Calculated properties

We ran DFT-r2SCAN on Cu6Ge2Pd (Immm, No. 71) and found that its number of electrons in occupied 4p states per Ge atom is 3.3 and its normalized first moment of the occupied Ge 4p projected density of states about EF is -4.08 eV.

When CuGaHfSc (F-43m, No. 216) is calculated with DFT-r2SCAN, the number of electrons in occupied 3d states per Sc atom is 1.9, the normalized first moment of the occupied Sc 3d projected density of states about EF is -1.91 eV, the number of electrons in occupied 5d states per Hf atom is 3.2, the normalized first moment of the occupied Hf 5d projected density of states about EF is -2.18 eV, the number of electrons in occupied 3d states per Cu atom is 9.7 and the normalized first moment of the occupied Cu 3d projected density of states about EF is -3.33 eV.

We ran r²SCAN+rVV10 on C4H14Br4N2Pd (P21/c, No. 14) and found that its conduction-band effective mass is 1.10 m₀.

We ran DFT-r2SCAN on Mg2Pd9Sb (P4/mmm, No. 123) and found that its ε1 at 633 nm is -6.9 and its ε2 at 633 nm is 24.

We ran r²SCAN shifted to the HSE06 gap on MoNa4O5 (I4, No. 79) and found that its index of refraction at 589 nm for light polarized perpendicular to the c-axis is 2.01 and its refractive index n in the crystallographic c direction at λ = 589 nm is 1.81.

We ran DFT-r2SCAN on Ba4Au (Cm) and found that its ρλ along the worst axis is 71.3 ×10⁻¹⁶ Ω m² and its transport spin polarisation is 44 %.

When pyrite-type RhSe2 is calculated with DFT-r2SCAN, the g(EF) is 0.74 per eV per atom.

When Ag2CaF8Zn (P-1, No. 2) is calculated with DFT-r2SCAN, the number of electrons in occupied 4d states per Ag atom is 9.3, the DOS-weighted average of E − E_VBM over occupied Ag 4d states is -2.33 eV, the number of electrons in occupied 3d states per Zn atom is 9.9, the DOS-weighted average of E − E_VBM over occupied Zn 3d states is -3.69 eV, the number of electrons in occupied 2p states per F atom is 5.7 and the DOS-weighted average of E − E_VBM over occupied F 2p states is -3.19 eV.

We ran DFT-r2SCAN on HfN3Ti2 (Immm, No. 71) and found that its absolute value of eQV_zz/h at the titanium nucleus is 1.81 MHz and its maximum titanium nuclear quadrupole resonance (NQR) frequency is 0.385 MHz.

When ordered SiTe1.5S0.5 (Cm, No. 8) is calculated with r²SCAN+rVV10, the formation energy from the elements is -0.20 eV per atom.

When AsGeLa2 (Cmcm, No. 63) is calculated with r²SCAN+rVV10, the stiffness matrix element C44 is 23.3 GPa, the stiffness matrix element C55 is 76.2 GPa and the stiffness matrix element C66 is 31.9 GPa.

We ran DFT-r2SCAN on Er2RhSi3 (P63/mmc, No. 194) and found that its number of electrons in occupied 5d states per Er atom is 2.2, its normalized first moment of the occupied Er 5d projected density of states about EF is -2.85 eV, its number of electrons in occupied 4d states per Rh atom is 8.4, its normalized first moment of the occupied Rh 4d projected density of states about EF is -2.86 eV, its number of electrons in occupied 3p states per Si atom is 2.9 and its normalized first moment of the occupied Si 3p projected density of states about EF is -3.63 eV.